Calculated properties

When a substitutional Fe impurity at the Zr site (FeZr) in monoclinic zirconium dioxide (-1 charge state, S = 5/2, symmetry close to C1) is calculated with r2SCAN on HSE06 geometries, the net spin on all the Fe atoms is 4.19 electrons, the net spin on all the O atoms is 0.76 electrons and the net spin on all the Zr atoms is 0.04 electrons. When the aqueous cleavage of the Si-N bond of Si(NHSiH3)2F-NHSiH3 (a cluster model of silicon nitride) by OH⁻ with N(CH3)4⁺ (3 further explicit waters, etchant at 1 mol/L, its parts already together, associative path) is calculated with ωB97M-V/SMD//B3LYP-D4 (remark: this method missed its lab check), the electronic energy of the reactant complex relative to the separated reactants is -43.1 kJ/mol, the electronic energy of the first transition state relative to the separated reactants (Si-O forms) is -24.6 kJ/mol, the electronic energy of the first intermediate relative to the separated reactants (adduct) is -104.9 kJ/mol, the electronic energy of the second transition state relative to the separated reactants (H transfer) is -67.5 kJ/mol, the electronic energy of the second intermediate relative to the separated reactants (adduct) is -73.7 kJ/mol and the electronic energy of the third transition state relative to the separated reactants (Si-N breaks and H transfer) is -63.0 kJ/mol. We ran DFT-PBEsol on the band of the torsion of OH bonded to Si (one mode per cell) at the reacting site after the step O-SiH3* + H2O → O-SiH2(OH)* + H2 (earlier: SiH3(NiPr2) binds at O-H and loses NiPr2 as HNiPr2) on α-cristobalite SiO2(101) with 4.9 single silanols per nm² (1.6 nm² cell) (remark: such values missed their lab check in r2SCAN+rVV10; the product may have lower forms; less sure, as it couples to atoms that were held) and found that its harmonic wavenumber is 642 cm-1. When the gas-phase reaction MoCl5 + Si(OOH)(OSiH3)3 → Mo(OOSi(OSiH3)3)Cl4 + HCl (second reactant: a molecular model of a hydroperoxide; surface modeled: silica) is calculated with ωB97X-D3(BJ), the Mo-Cl distance (reacting bond in the first reactant) is 2.28 Å, the Mo-Cl Mayer bond order (reacting bond in the first reactant) is 1.13, the Hirshfeld charge on the Mo in the first reactant is 0.65 e, the H-O distance (reacting bond in the second reactant) is 0.97 Å and the H-O Mayer bond order (reacting bond in the second reactant) is 0.96. We ran one-shot HSE06 on r2SCAN+rVV10 orbitals and geometries on free-standing Al2O3(100) (θ parent phase, C2/m, thickness of 6 cation layers) (1 NH3 adsorbed per side per 33 Å², (2×1) surface unit cell, indices of the 11.8 × 2.9 × 5.6 Å bulk cell) (remark: not checked against measurements; sensitive to the arrangement of H; the k-mesh can miss a band edge) and found that its electron affinity (from the bulk band edge, mean of both faces) is -1.36 eV. We ran harmonic transition-state theory on optB88-vdW//rev-vdW-DF2 on the reaction AlHI* → AlH* + I* on Al-terminated Al3Ta(110) (remark: the same calculation in rev-vdW-DF2 missed its lab check on barriers) and found that its log10 of the forward rate constant in s⁻¹ (200 °C) is 8.5, its log10 of the forward rate constant in s⁻¹ (300 °C) is 9.2, its log10 of the forward rate constant in s⁻¹ (400 °C) is 9.7 and its log10 of the backward rate constant in s⁻¹ (300 °C, per site at unit coverages) is 11.6. When a neutral H atom interacting with a neutral Kr atom in vacuum (lowest electronic state found, head-on collision, vs. center-of-mass energy) is calculated with scalar-relativistic Hartree-Fock (remark: not checked against measurements), the distance of closest approach (at 1 eV) is 1.899 Å, the distance of closest approach (at 3 eV) is 1.453 Å, the distance of closest approach (at 10 eV) is 1.006 Å, the distance of closest approach (at 30 eV) is 0.740 Å, the distance of closest approach (at 100 eV) is 0.4947 Å and the distance of closest approach (at 300 eV) is 0.3066 Å. When the Co vacancy on Si-terminated fluorite CoSi2(311) (most stable termination, unreconstructed) is calculated with DFT-r2SCAN (remark: not checked against measurements; a lower path may exist; a lower form of the defect may exist; may depend on the cell's size; this ideal face wouldn't be stable in equilibrium), the magnitude of the saddle's imaginary frequency (along [0-11]) is 1.8 THz. We ran r2SCAN on HSE06 geometries on a vacancy of Si next to interstitial F in diamond cubic Si (Fd-3m) (charge -1, spin 1, about C3v symmetry) (remark: such values missed their lab check; not corrected for spin contamination) and found that its zero-field splitting D (spin-spin part only) is 656 MHz and its size of the zero-field splitting E (spin-spin part only) is 0.00 MHz. We ran DFT-HSE06 on an O atom (bonded to 2 Al at 1.84 to 1.99 Å, 1 Zr at 2.13 Å and 1 Hf at 2.25 Å; at the interface) in a stack of orthorhombic Hf0.5Zr0.5O2(100) on amorphous Al2O3 (remark: one small model of the interface; the alloy is an ordered stand-in) and found that its intrinsic-atomic-orbital (IAO) charge of O (ground state) is -0.83 e. When the reaction C2H5* → CH3CH* + H* on Ir(111) is calculated with harmonic transition-state theory on rev-vdW-DF2 (remark: this method missed its lab check on barriers), the log10 of the forward rate constant in s⁻¹ (200 °C) is 10.2, the log10 of the forward rate constant in s⁻¹ (300 °C) is 10.6, the log10 of the forward rate constant in s⁻¹ (400 °C) is 10.9 and the log10 of the backward rate constant in s⁻¹ (300 °C, per site at unit coverages) is 8.4. We ran vdW-DF2 on HNMe2-adsorbed clean Rh(111) slab (undissociated, 1.01 molecules/nm²) (remark: the same calculation in r2SCAN+rVV10 missed its lab check) and found that its adsorption energy (negative if bound) is -1.07 eV. We ran HSE06 on r2SCAN geometries on an O atom (bonded to 1 In, 1 Ga and 1 Zn; 3.79 Å from the defect) at interstitial H (charge +1; as a hydroxyl; nearest metals Ga at 2.4 Å, Zn at 2.5 Å, Ga at 3.2 Å, In at 3.3 Å and In at 3.6 Å) in amorphous 1:1:2 indium-gallium-zinc oxide (remark: such values missed their lab check; a learned potential made the glass) and found that its quadrupole coupling C_Q of ¹⁷O is 4.08 MHz. When Cu on Zn's site next to a vacancy of Zn in wurtzite ZnO (P63mc) (charge -2, spin 1/2, about Cs symmetry, nucleus: Cu with 4 O at 1.82 to 2.08 Å, part of the defect and with the most spin) is calculated with DFT-HSE06 (remark: transition-metal guests' couplings missed their lab check; much of the isotropic part may be the PAW potential's error; the orbital term is left out, and may be large), the principal ⁶³Cu hyperfine value (smallest in size) is -191 MHz, the principal ⁶³Cu hyperfine value (middle in size) is -321 MHz, the principal ⁶³Cu hyperfine value (largest in size) is 596 MHz and the core-polarization part of the isotropic ⁶³Cu hyperfine coupling is -227 MHz. When the reaction H(g) + NH2* → NH* + H2(g) (abstraction by a radical) at a surface C atom on (000-1) surface of 4H-SiC with H adsorbed on the remaining sites (H adsorbed on a neighboring C atom, simulation cell of 0.98 nm²) is calculated with r2SCAN+rVV10 (remark: not checked against measurements), the adsorption energy before reaction (negative if bound) is -0.15 eV, the reaction energy (from the separated reactants to the separated products) is -0.63 eV, the reaction energy (from the separated reactants to the adsorbed products, before desorption) is -0.70 eV and the desorption energy of the gaseous product is 0.07 eV. When bis(acetylacetonato)dioxomolybdenum adsorbed on a full inhibitor layer of acetylacetone (enol) (bound by Hacac + NH2* → C5H7O2* + NH3; 3.4 per nm²) on amorphous Si3N4 with surface densities of 4.3 NH2 and 4.3 NH per nm² (cell footprint 1.16 nm², gas pressure set to 10 Pa) is calculated with transition-state theory on HSE06-D3(BJ)//r2SCAN+rVV10 (remark: not checked against measurements; crowded by its periodic images; one patch of a glass that a learned potential made; the slab has a lower form; with estimated vibrations), the log10 of the equilibrium fractional coverage by the intact molecule, ignoring reactions (250 °C) is -4.9. When an O atom (bonded to 2 Ga and 1 Zn at 1.82 to 1.96 Å) in gallium zinc oxide (amorphous, 1 Ga per 1 Zn) (quenched, defect-free, sample ID 1) is calculated with HSE06 on r2SCAN geometries (remark: such values missed their lab check; a learned potential made the glass), the quadrupole coupling C_Q of ¹⁷O is 5.79 MHz. When O substituting for one Ni atom 3.4 Å beneath the (100) surface of ferromagnetic Ni (relaxed O position: off-site) is calculated with rev-vdW-DF2 (remark: this method missed its lab check on pure metals), the substitution energy (O taken from gaseous H2O minus H2, Ni returned to ferromagnetic solid Ni) is 2.96 eV and the segregation energy (from the like site 5.2 Å deep, negative if this site is favored) is 0.01 eV. When gaseous MoF5(OH) (name: pentafluoro(hydroxo)molybdenum) is calculated with B2GP-PLYP-D3(BJ)//ωB97X-D3(BJ) (remark: not checked against measurements), the vertical ionization energy is 13.71 eV, the adiabatic ionization energy is 11.79 eV, the vertical electron affinity is 2.91 eV, the adiabatic electron affinity is 3.63 eV and the anion vertical detachment energy is 4.03 eV. We ran PBE0-D3(BJ)//ωB97X-D3(BJ) on the gas-phase dissociative ionization e⁻ + MoMe5 → MoMe4 + CH3⁺ + 2 e⁻ (remark: not checked against measurements) and found that its thermochemical threshold energy at 0 K is 11.18 eV. When the ligand exchange reaction [Ga(H2O)6]³⁺ + C2H2N3⁻ → [Ga(C2H3N3)(OH)(H2O)4]²⁺ + H2O in water (ligand, in any protonation state: 1,2,4-triazole) is calculated with ωB97M-V/SMD//B3LYP-D4 with no outer waters (remark: this method missed its lab check; the method's mean absolute error on like measurements is 8.1 log units), the log10 of the binding constant at 25 °C is 19.6 and the standard Gibbs energy of reaction at 25 °C is -111.9 kJ/mol. We ran scalar-relativistic r2SCAN on a neutral H atom interacting with a neutral Rh atom in vacuum (positive sign corresponds to δ+ on Rh, lowest electronic state obtained) and found that its dipole moment (0.25 Å apart) is -0.71 D, its dipole moment (0.3 Å apart) is 0.43 D, its dipole moment (0.35 Å apart) is 0.49 D, its dipole moment (0.4 Å apart) is 0.54 D, its dipole moment (0.45 Å apart) is 0.58 D and its dipole moment (0.5 Å apart) is 0.61 D. We ran PBEsol on r2SCAN geometries on the (0001) intrinsic stacking fault with ...ABABCACA... stacking in indium nitride (P6_3mc) (2×10²⁰ e⁻/cm³ in the conduction band) (remark: not checked against measurements) and found that its fault energy is 66.9 mJ/m². When the reaction Al(CH3)3(g) → Al(CH3)2* + CH3* (dissociative adsorption; Al(CH3)2 goes to the N atom and CH3 to the Ga atom) at two top atoms that surface each other across a trough (bare Ga and bare N) on clean GaN(10-10) (1.32 nm² cell) is calculated with HSE06-D3(BJ)//r2SCAN+rVV10 (remark: not checked against measurements), the adsorption energy before reaction (negative if bound) is -2.29 eV and the reaction energy (from the separated reactants to the product) is -2.60 eV. We ran r2SCAN+rVV10 on t-phase HfO2 (space group P42/nmc) with 6.25 cation% La and 6.25 cation% Ta (epitaxially strained to the (001) plane of the polar phase at -2% biaxial strain, in its own lowest-energy orientation, single Hf28La2Ta2O64 SQS) (remark: this method missed its lab check; the tetragonal cell is distorted, and is tetragonal only on average) and found that its mean static permittivity (at fixed strain) is 29.6, its static permittivity normal to the film (at fixed strain, with its fourfold axis along the film's normal) is 18.8, its lowest principal static permittivity (at fixed strain) is 18.6, its middle principal static permittivity (at fixed strain) is 34.5 and its highest principal static permittivity (at fixed strain) is 35.7. When gaseous MoCl5(SMe) (name: pentachloro(methanethiolato)molybdenum) is calculated with ωB97M-V//ωB97X-D3(BJ) (remark: not checked against measurements; spin-contaminated), the adiabatic ionization energy (the cation is rearranged) is 7.75 eV, the vertical electron affinity is 3.56 eV and the adiabatic electron affinity is 4.50 eV. When Al-doped rutile TiO2 with 2 Al replacing Ti and 1 O vacancy per 16 formula units (pseudomorphic (110) film on RuO2, lowest-energy arrangement identified, monoclinic Cm) is calculated with r2SCAN+rVV10 (remark: not checked against measurements; the rutile cell can't hold a distortion that may lower it; for one orientation of the dopants), the mean bond length of Al is 1.915 Å, the shortest bond of Al is 1.871 Å, the effective coordination number of Al is 5.9, the largest displacement of Al from its ideal site is 0.06 Å, the mean bond length of Ti is 1.935 Å and the shortest bond of Ti is 1.754 Å. When zinc blende AlN with B on 25% of the cation sites (stress-free, one quasi-random Al36B12N48 cell) is calculated with HSE06 on r2SCAN+rVV10 geometries (remark: not checked against measurements), the energy relative to the wurtzite phase is 112.7 meV per formula unit. When the aqueous cleavage of the Si-Si bond of SiH(SiH3)2-SiH3 (a cluster model of silicon) by OH⁻ (3 further explicit waters, etchant at 1 mol/L, associative path) is calculated with PBE0-D3(BJ)/SMD//B3LYP-D4 (remark: this method missed its lab check), the Gibbs energy of the product complex relative to the separated reactants (25 °C) is -40.4 kJ/mol. When dissociative electron attachment to gas-phase GeFBr2 yielding Br⁻ and GeFBr is calculated with ωB97M-V//ωB97X-D3(BJ) (remark: not checked against measurements), the thermochemical threshold energy at 0 K is -2.03 eV. When a 4-atom Bi cluster on Co(0001) (lowest flat-lying form) is calculated with RPBE, the shortest Bi-Bi distance within the cluster is 3.23 Å, the shortest distance to a surface Co atom is 2.62 Å, the net Bader charge on the cluster is 0.37 e, the net Hirshfeld spin moment on the cluster is 0.2 μB and the adhesion energy against the free cluster frozen in this shape (positive if bound) is 7.09 eV. When a C atom (bonded to H and 2 C, and to Ru of the surface; C-C 1.42 to 1.46 Å, C-surface Ru 2.36 Å) of intact adsorbed thiophene on Ru(0001)-(2×2) with 0.25 ML of O in hcp sites (at a coverage of 0.99/nm²) is calculated with PBEsol ΔSCF on r2SCAN+rVV10 geometries (remark: not checked against measurements; partly dissociated, with a bond stretched by over 18%; a bond of the surface opens), the core-level C 1s binding-energy shift (relative to C bonded to H and 2 C in gaseous thiophene, after adding the adsorbate-free surface's work function) is -0.67 eV.